| Compound | Symmetry | System | Method | Remark | Result |
|---|---|---|---|---|---|
| SiH3SiH2(ads) on Si-terminated t-MoSi2(112) (Mo precoverage = 19.4 nm⁻²) | - | in-plane cell area 1.24 nm² | rev-vdW-DF2 | this method missed its lab check on clean surfaces; a pose with a barely broken bond is lower; an adsorbed state may be short-lived | E_f (vs. SiH4(g), H2(g)) -3.41 eV; change in adsorption energy relative to the clean surface (positive = weaker binding) -2.50 eV |
| regular network O atom close to the interface of amorphous Al2O3 on amorphous InGa3Zn2O8 | - | 3.9 Å into the amorphous InGa3Zn2O8 from interface 2, total charge +1, reaction: O-H → H on another O, sought towards the channel's middle | r2SCAN + harmonic transition-state theory | one path at one site in one model; only H's modes are counted; no tunnelling; not checked against measurements | reverse H/D kinetic isotope effect at 125 °C 3.1; reverse H/D kinetic isotope effect at 400 °C 2.1 |
| amorphous In-Ga oxide (In:Ga = 3:1) | - | O atom (bonded to 3 In; 3.67 Å from the defect) at interstitial H (charge -1; as a hydroxyl; nearest metals In at 2.5 Å, In at 2.5 Å, In at 2.8 Å, In at 3.0 Å and In at 3.1 Å) | r2SCAN | not checked against measurements; a learned potential made the glass; it may ionize in a larger cell; metals trap two of the electrons, and in HSE06 such forms are almost never as stable as charge +1; includes a lasting rearrangement of the glass; without the cell's charged background, about 0.2 eV higher per unit of positive charge; with the core hole its sign may differ | initial-state O 1s core-level shift (CLS) from the mean O binding energy in the defect-free film -0.35 eV; change in the atom's initial-state O 1s binding energy on introducing the defect -0.13 eV |
| Σ43 (761)[-111] symmetric tilt grain boundary in bcc Nb | - | - | PBEsol + Landauer transport | the same calculation in r2SCAN missed its lab check | specific resistance 0.446 fΩ m²; mean electron reflection probability 45.7 %; specific Landauer conductance (per unit area) 1.025 ×10¹⁵ S/m² |
| gas-phase dissociative electron attachment e⁻ + 4-CF3C6H4NH2 → C7H4F3 (SMILES FC(F)(F)c1cc[c]cc1) + NH2⁻ | - | parent molecule: 4-(trifluoromethyl)aniline | ωB97M-V//ωB97X-D3(BJ) | not checked against measurements | thermochemical threshold Eth(0 K) 3.92 eV |
| the gas-phase reaction (CH3)2NNH2 → CH3NCH2 + NH3 | - | - | CCSD(T)//PBE0-D3(BJ) | the same calculation in ωB97M-V missed its lab check on main-group barriers | activation enthalpy at 298 K (one step) 295.0 kJ mol⁻¹ |
| an isolated pair of neutral Be and Tc atoms | - | lowest electronic state found, classical scattering by the repulsive part of the potential, Be striking Tc at rest, by laboratory energy | scalar-relativistic r2SCAN | not checked against measurements | elastic stopping cross section at 109 eV 36.6 eV Å²; elastic stopping cross section at 328 eV 60.4 eV Å²; elastic stopping cross section at 1092 eV 89.9 eV Å²; elastic stopping cross section at 3276 eV 111 eV Å² |
| reaction Mo((CH3)3CN)2(C2H5)Cl* → Mo((CH3)3CN)2(C2H4)Cl* + H* on Mo(110) | - | - | rev-vdW-DF2 | this method puts whole depositions too far uphill; a bond is so stretched that an adsorbate may be little more than its pieces | ΔE_rxn (species adsorbed separately) -0.76 eV |
| V_O with 2 added H near the a-HfO2/a-InGaZn4O7 interface | - | 0.9 Å from interface 2 on the amorphous InGaZn4O7 side | HISS | one site in one model; a metastable level in HSE06; the passivant doesn't stay bonded at the defect; the defect moves or rebonds away from this site; includes a wider rearrangement of the stack; its depth differs with its charge; the same calculation in HSE06 missed its lab check | +3/+2 CTL referenced to the VBM of amorphous InGaZn4O7 1.48 eV |
| amorphous HfO2 surface bearing 6.7 OH groups per nm² | - | reaction O-[C4H12NSi]* + HfCp2Cl2 → O-Hf(C5H5)2Cl* + [C4H12NSi]Cl (HfCp2Cl2 = dichlorobis(cyclopentadienyl)hafnium) at a full inhibitor layer of bis(dimethylamino)dimethylsilane (bound by SiMe2(NMe2)2 + H* → SiC4H12N* + C2H7N; 1.7 per nm²), less one molecule per cell,, lateral cell area 1.19 nm², under 10 Pa of gas | transition-state theory on r2SCAN+rVV10 | not checked against measurements; an unconfirmed saddle; one patch of a glass that a learned potential made; with estimated vibrations | log10 of the net rate per site in s⁻¹ at 150 °C, ignoring competing reactions -16.6; log10 of the net rate per site in s⁻¹ at 250 °C, ignoring competing reactions -12.8; log10 of the net rate per site in s⁻¹ at 350 °C, ignoring competing reactions -10.8 |
| gaseous RuO2Br2 | - | name: dibromodioxoruthenium | ωB97X-D3(BJ) | - | Ru–O distance (center to ligand) 1.640 Å; Ru–Br distance (center to ligand) 2.352 Å; Br-Ru-Br bond angle 91 °; Br–Ru–O angle 107 °; O-Ru-O bond angle 130 ° |
| Pca2₁ Hf0.5Zr0.5O2 with 6.25% Ti on the cation sites | - | biaxially strained (-2%) (001) film, single Hf15Zr15Ti2O64 SQS, coherent polarization reversal, O-crossing path through Pbcm (cation planes traversed) | PBEsol | not checked against measurements | polarization switching barrier 117.7 meV per formula unit; ΔE(reversed − initial), same dopant site occupancy 0.3 meV per formula unit; spontaneous polarisation along c, taken as half the switched charge 65.4 μC/cm2 |
| polar orthorhombic (Pca21) Hf0.75Zr0.25O2 with La on 12.5% of the cation sites and compensating vacancies on 3.12% of the O sites | - | stress-free, one quasi-random Hf21Zr7La4O62 cell | r2SCAN+rVV10 | - | ρ 8.879 g/cm³; effective infrared-active mode frequency 274 cm^-1 |
| tetragonal (P42/nmc) ZrO2 with Nd on 12.5% of the cation sites and compensating vacancies on 3.12% of the O sites | - | stress-free, one quasi-random Zr28Nd4O62 cell | r2SCAN+rVV10 | this method missed its lab check; the polar phase is strongly distorted | ΔE vs. Pca2_1 -29.4 meV per formula unit |
| β-gallium sesquioxide | No. 12 | N on the O site complexed with a Ga vacancy defect (N_O–Vac_Ga), charge -1, spin 1/2, on the Ga site with 4 O at a mean 1.84 Å and the O site with 3 Ga at a mean 1.87 Å, about C1 symmetry, nucleus: Ga with 6 O at 1.89 to 2.14 Å, 4.28 Å from the atom with the most spin | DD-PBE0 on HSE06 geometries | this charge is never the stable one; the isotropic part lacks core polarization | isotropic hf interaction constant a of ⁶⁹Ga 7.19 MHz; anisotropic part (A∥ − a_iso)/2 of the ⁶⁹Ga hyperfine interaction 1.03 MHz |
| wz-AlN:Zn,Zr with 25% Zn and 25% Zr as percentages of all cation sites | - | stress-free, one Al24Zn12Zr12N48 SQS, homogeneous ferroelectric reversal along the path through the layered-hexagonal nonpolar reference | r2SCAN+rVV10 | this method missed its lab check; real films switch at far lower fields | intrinsic Ec from the steepest slope of the path (forward) 15.2 MV/cm; theoretical intrinsic coercivity from the steepest slope of the polarization-reversal path, backward 15.8 MV/cm |
| α-aluminum(III) oxide | No. 167 | P on the Al site (P_Al), spin magnetic moments of 1 and 0 μB in charge states -3 and -4, respectively | r2SCAN | one charge is never the lowest (negative U); an unsure charge correction; such values missed their lab check | photoluminescence linewidth at 0 K for recombination of a valence-band hole with the defect in charge state -4 0.68 eV |
| Ga-N bond breaking by H3PO4(aq) in GaN modeled as a Ga(OH)2(H2O)-NH2 cluster | - | 3 additional explicit water molecules, 1 M etchant, pathway in which the metal first binds the incoming group | ωB97M-V/C-PCM//B3LYP-D4 | this method missed its lab check; the metal has fewer neighbors than in many solids, so may react far more easily than its film; the metal may hold too few waters; ωB97M-V's barriers on metals are below measured ones | effective activation Gibbs energy at 25 °C (maximum rise above the lowest preceding minimum, reactants included) 59.6 kJ mol⁻¹; log10(k_Eyring/s⁻¹) per bond at 25 °C with 1 mol/L etchant 2.3 |
| RuO(chd) adsorbed on Ru(10-11) | - | chd: 1,3-cyclohexadiene | optB88-vdW//rev-vdW-DF2 | the same calculation in rev-vdW-DF2 missed its lab check | E_f (vs. Ru(s), CH4(g), H2O(g), H2(g)) 4.36 eV |
| monolayer of SnO in vacuum with two neighboring oxygen atoms missing from the same plane | - | - | HSE06 | such sites, shapes and spins missed their lab check | M_tot (spin only, q = +2) 0.0 μ_B; M_tot (spin only, q = +1) 1 μ_B; M_tot (spin only, q = 0) 0.0 μ_B; M_tot (spin only, q = -1) 1 μ_B; M_tot (spin only, q = -2) 0.0 μ_B |
| aqueous cleavage of the Sc-N bond of Sc(OH)2(H2O)-NHSc(OH)2(H2O) (a cluster model of ScN) by H2O2 (keeping its O-O bond) | - | 3 additional explicit water molecules, 1 M etchant, pathway in which the metal first binds the incoming group | LC-ωPBE-D3(BJ)/SMD//B3LYP-D4 | this method missed its lab check; the change with temperature is unreliable; the metal has fewer neighbors than in many solids, so may react far more easily than its film; the metal may hold too few waters; ωB97M-V's barriers on metals are below measured ones; forms with a further bridge, which can be much lower, were left out | log10(k_Eyring/s⁻¹) per bond at 80 °C with 1 mol/L etchant 4.1 |
| H–Ge(100)(2×1) with one Ge–H bond per dimer atom | - | band of the antisymmetric N-C stretch of CH3 bonded to N (mixed with the skeletal bend at Hf bonded to Ge and three N; rock of CH3 bonded to N; 3 modes per cell) at the reacting site after the step Ge-H* + Hf(NMe2)4 → Ge-Hf(NMe2)3* + HNMe2, in-plane cell area of 1.3 nm² | PBEsol | the product may have lower forms | average interatomic distance in the bonds that stretch 1.444 Å |
| aluminium antimonide (AlSb) | - | Ni at an interstitial site (Ni_i), charge state q = 0 | HSE06 (partly with r2SCAN force constants) + T-matrix and Boltzmann transport | the same calculation in r2SCAN missed its lab check | defect density threshold for 10% suppression of κph at T = 300 K 5.3e+18 per cm³; defect density threshold for 50% suppression of κph at T = 300 K 7.6e+19 per cm³ |
| B_Al in NiAl(110) (Al/Ni-terminated, site depth 4.2 Å) | - | - | BEEF-vdW on rescaled rev-vdW-DF2 geometries | the same calculation in rev-vdW-DF2 missed its lab check on pure metals | energy change on replacing one aluminum atom with boron drawn from gaseous BH3 less 3/2 H2, the removed atom going to solid aluminum 1.31 eV |